DFT results

Task: estimate the r²SCAN result for the (13-1) surface of Ca7AgV8O16 in C2.
Answer: specific surface energy 1.07 J/m^2

Task: estimate the r²SCAN result for a (110) slab of HfZrIr in Fmmm, #69.
Answer: specific surface energy 2.04 J/m^2

Q: What does PBEsol give for a (0001) slab of Zr₃O₂ in R-3c, #167?
A: The specific surface energy is 1.78 J/m^2.

Q: What does r²SCAN give for a (10-11) slab of WAl₅ in P6₃22, #182?
A: The specific surface energy is 1.62 J/m^2.

Task: estimate the r²SCAN result for the (104) surface of MgNi2Si2 in I4/mmm (no spin).
Answer: specific surface energy 1.35 J/m^2

Q: What does r²SCAN give for a (10-11) slab of delta′-niobium mononitride?
A: The specific surface energy is 2.40 J/m^2.

Task: estimate the r²SCAN result for a (102) slab of LiCd₂InS₄ in I-42m, #121.
Answer: specific surface energy 0.54 J/m^2

Q: What does r²SCAN+rVV10 give for a (221) slab of Mg₃Pt₅ in Cmmm, #65?
A: The specific surface energy is 1.80 J/m^2.

Q: What does r²SCAN give for the (114) surface of ScNbNi2Sn2 in I-42d (no spin) (remark: may be polar)?
A: The specific surface energy is 2.12 J/m^2.

Task: estimate the r²SCAN result for a (20-21) slab of HfReSi in P-62m, #189.
Answer: specific surface energy 2.88 J/m^2

Q: What does r²SCAN give for the (201) surface of LaNbN2 in P4/nmm (remark: perhaps lowered by a distortion)?
A: The specific surface energy is 1.09 J/m^2.

Task: estimate the r²SCAN result for the (310) surface of Zr2Al in I4/mcm.
Answer: specific surface energy 1.86 J/m^2